Calculated properties

Compound  Symmetry  Case  Method  Remark  Result
wurtzite aluminium nitride  P63mc  Zr_Al center, total spin moment of 0 μB in the +1 charge state and 1 μB in the 0 charge state  HISS  -  ΔQ (+1/0) 1.72 amu^½ Å; largest atomic displacement between the +1 and 0 charge states 0.15 angstrom
reaction TiF3(NH3)(g) + e⁻ → TiF2(NH3)⁺(g) + F(g) + 2e⁻  -  -  r2SCAN-D4//ωB97X-D3(BJ)  not checked against measurements  thermodynamic threshold energy at 0 K 12.52 eV